First-principles data

At the r²SCAN+D3(BJ) level, 3R-NbSe₂ ((0001) biaxial strain, ε_∥ = +1%, ε_⊥ = 0) shows a density of states N(E) averaged over approximately E_F ± 0.2 eV of 0.957 states/eV per atom, an average electron speed at the Fermi level of 2.255 10⁵ m/s, an E_strain of 2.964 meV/atom and a direction-averaged in-plane stress σ_ip (positive for tension) of 1.980 GPa.
At the PBEsol level, tetragonal AgO (space group P4₂/mmc, no. 131) shows a density of states N(E) averaged over approximately E_F ± 0.2 eV of 0.432 states/eV per atom, an average electron speed at the Fermi level of 3.692 10⁵ m/s, a G_H of 9.91 GPa, a Young's modulus (Voigt–Reuss–Hill average) of 28.94 GPa, a C11 of 142.4 GPa and a C12 of 86.00 GPa.
At the M11 level, triclinic MgCaLi₂Br₄Cl₂ (space group P1, no. 1) (+2% strain along [010], no Poisson relaxation) shows a computed smallest direct gap of 10.55 eV.
At the HSE06+BSE level, orthorhombic ZnCa₃O₄ (space group Cmmm, no. 65) (-1.6% strain applied along the [001] axis) shows a n(589 nm) with excitonic effects of 2.097.